When the gas-phase dissociation NbCl5(AsH3)⁻ → NbCl4(AsH3)⁻ + Cl is calculated with ωB97M-V//ωB97X-D3(BJ) (remark: not checked against measurements; far from the other functionals), the dissociation energy at 0 K is 3.36 eV.

We ran ωB97M-V//ωB97X-D3(BJ) on the gas-phase unimolecular decomposition of the PHCl cation to PH + Cl⁺ (remark: not checked against measurements) and found that its dissociation energy at 0 K is 7.44 eV.

When the reaction ReOBr⁺(g) → ReO⁺(g) + Br(g) is calculated with ωB97M-V//ωB97X-D3(BJ) (remark: not checked against measurements; a ground state's spin is unsure), the dissociation energy at 0 K is 3.69 eV.

We ran ωB97M-V//ωB97X-D3(BJ) on the gas-phase dissociation CoI2⁻ → CoI⁻ + I (remark: not checked against measurements; a ground state's spin is unsure) and found that its dissociation energy at 0 K is 4.22 eV.

We ran ωB97M-V//ωB97X-D3(BJ) on removal of one neutral oxygen atom from gaseous TaOBr₂⁻ to leave TaBr₂⁻ (remark: not checked against measurements; a ground state's spin is unsure) and found that its dissociation energy at 0 K is 8.17 eV.

When the gas-phase dissociation SiMe2(OMe)2⁺ → SiMe(OMe)2⁺ + CH3 is calculated with ωB97M-V//ωB97X-D3(BJ) (remark: not checked against measurements), the dissociation energy at 0 K is 0.69 eV.

We ran ωB97M-V//ωB97X-D3(BJ) on the gas-phase dissociation Ru(EtCp)Et(CO)2⁺ → RuEt(CO)2⁺ + EtCp (remark: not checked against measurements) and found that its dissociation energy at 0 K is 3.29 eV.

When the gas-phase dissociation GaMe(NH2)2⁺ → GaMe(NH2)⁺ + NH2 is calculated with ωB97M-V//ωB97X-D3(BJ) (remark: not checked against measurements), the dissociation energy at 0 K is 1.45 eV.

We ran ωB97M-V//ωB97X-D3(BJ) on the gas-phase dissociation Si(SiMe3)Cl3⁻ → Si(SiMe3)Cl2⁻ + Cl (remark: not checked against measurements) and found that its dissociation energy at 0 K is 2.82 eV.

We ran ωB97M-V//ωB97X-D3(BJ) on the gas-phase dissociation PCl5⁺ (in loosely held pieces) → PCl4 + Cl⁺ (remark: not checked against measurements) and found that its dissociation energy at 0 K is 6.27 eV.

When gas-phase cleavage of Ca(OH)₂⁺ into Ca(OH) and OH with charge retention on OH is calculated with ωB97M-V//ωB97X-D3(BJ) (remark: not checked against measurements), the dissociation energy at 0 K is 8.77 eV.

We ran ωB97M-V//ωB97X-D3(BJ) on the gas-phase dissociation Hf(NMe2)3(OiPr)⁻ → Hf(NMe2)3⁻ + OiPr (remark: not checked against measurements; the ion is at best metastable) and found that its dissociation energy at 0 K is 4.62 eV.

We ran ωB97M-V//ωB97X-D3(BJ) on the gas-phase dissociation Mg(NEtMe)(OH)⁺ → Mg(OH)⁺ + NEtMe (remark: not checked against measurements) and found that its dissociation energy at 0 K is 3.06 eV.

We ran ωB97M-V//ωB97X-D3(BJ) on the gas-phase dissociation Mo(CO)5(PF3)⁻ → Mo(CO)5 + PF3⁻ (remark: not checked against measurements) and found that its dissociation energy at 0 K is 2.45 eV.

When the gas-phase dissociation SiCl(OMe)⁺ → Si(OMe)⁺ + Cl is calculated with ωB97M-V//ωB97X-D3(BJ) (remark: not checked against measurements), the dissociation energy at 0 K is 1.62 eV.

We ran ωB97M-V//ωB97X-D3(BJ) on the gas-phase dissociation AuMe2⁻ → AuMe⁻ + CH3 (remark: not checked against measurements) and found that its dissociation energy at 0 K is 3.24 eV.

We ran ωB97M-V//ωB97X-D3(BJ) on the gas-phase dissociation iPrOH⁺ → CH3CH(CH2)OH⁺ (rearranged) + H (parent molecule: isopropanol) (remark: not checked against measurements) and found that its dissociation energy at 0 K is 0.15 eV.

When SiF₂⁺ formation via neutral loss of SH from SiF₂(SH)⁺ in the gas phase is calculated with ωB97M-V//ωB97X-D3(BJ) (remark: not checked against measurements), the dissociation energy at 0 K is 4.59 eV.

We ran ωB97M-V//ωB97X-D3(BJ) on the gas-phase dissociation Mo(NtBu)H⁺ → Mo(NtBu)⁺ + H (remark: not checked against measurements) and found that its dissociation energy at 0 K is 2.49 eV.

We ran ωB97M-V//ωB97X-D3(BJ) on the gas-phase dissociation Mo(Me-amd)⁺ → Mo⁺ + Me-amd (Me-amd: N,N'-dimethylacetamidinato) (remark: not checked against measurements) and found that its dissociation energy at 0 K is 4.41 eV.

We ran ωB97M-V//ωB97X-D3(BJ) on the gas-phase dissociation GeHMe2⁻ → GeHMe⁻ + CH3 (remark: not checked against measurements) and found that its dissociation energy at 0 K is 2.64 eV.

We ran ωB97M-V//ωB97X-D3(BJ) on the gas-phase dissociation CHF2CF2CHF2⁻ (in loosely held pieces) → CHF2CF2CHF + F⁻ (parent molecule: 1,1,2,2,3,3-hexafluoropropane) (remark: not checked against measurements; the ion is at best metastable) and found that its dissociation energy at 0 K is 1.59 eV.

When the gas-phase dissociation SiH2Me⁺ → SiHMe + H⁺ is calculated with ωB97M-V//ωB97X-D3(BJ) (remark: not checked against measurements), the dissociation energy at 0 K is 9.00 eV.

We ran ωB97M-V//ωB97X-D3(BJ) on the gas-phase dissociation BMe2(OAc)⁻ → BMe(OAc)⁻ + CH3 (remark: not checked against measurements; the ion is at best metastable; a dipole-bound anion wouldn't show in this basis) and found that its dissociation energy at 0 K is 2.47 eV.

When the gas-phase dissociation SnH(OMe)3⁺ → SnH(OMe)2 + OCH3⁺ (rearranged) is calculated with ωB97M-V//ωB97X-D3(BJ) (remark: not checked against measurements), the dissociation energy at 0 K is 1.22 eV.

We ran ωB97M-V//ωB97X-D3(BJ) on the gas-phase unimolecular decomposition of the HNCO cation to NCO + H⁺ (parent molecule: isocyanic acid) (remark: not checked against measurements) and found that its dissociation energy at 0 K is 6.65 eV.

We ran ωB97M-V//ωB97X-D3(BJ) on the gas-phase unimolecular decomposition of the SnOCl₂ cation to SnCl₂ + O⁺ (remark: not checked against measurements) and found that its dissociation energy at 0 K is 6.18 eV.

We ran ωB97M-V//ωB97X-D3(BJ) on the gas-phase dissociation Mo(tBu)Cl5⁺ (rearranged) → Mo(tBu)Cl4⁺ (as loosely held pieces) + Cl (remark: not checked against measurements; far from the other functionals) and found that its dissociation energy at 0 K is 1.89 eV.

When removal of one neutral hydrogen atom from gaseous TaHCl⁻ to leave TaCl⁻ is calculated with ωB97M-V//ωB97X-D3(BJ) (remark: not checked against measurements; includes a large, rough spin-orbit shift; a ground state's spin is unsure), the dissociation energy at 0 K is 3.12 eV.

When the gas-phase dissociation Si(SiMe3)F3⁻ → SiF3⁻ + SiMe3 is calculated with ωB97M-V//ωB97X-D3(BJ) (remark: not checked against measurements; the ion is at best metastable; a dipole-bound anion wouldn't show in this basis), the dissociation energy at 0 K is 0.81 eV.

We ran ωB97M-V//ωB97X-D3(BJ) on the gas-phase dissociation MoCl4(NEtMe)⁻ → MoCl4 + NEtMe⁻ (remark: not checked against measurements) and found that its dissociation energy at 0 K is 4.83 eV.

When the gas-phase dissociation HfH(vinyl)3⁻ (rearranged) → Hf(vinyl)3 + H⁻ is calculated with ωB97M-V//ωB97X-D3(BJ) (remark: not checked against measurements), the dissociation energy at 0 K is 2.84 eV.